Simulation summary

Cs2UI4Br2 (I4/mmm) by PET-OMat-S (machine-learned potential) -> formation enthalpy -1.51 eV per atom
Al3 As2 Sb1(10-10) surface (No. 186), t<sub>film</sub> = 7.1 Å by r2SCAN+rVV10 (remark: doubtful: it includes the strain energy of another functional's geometry) -> E<sub>surf</sub> 0.73 J m-2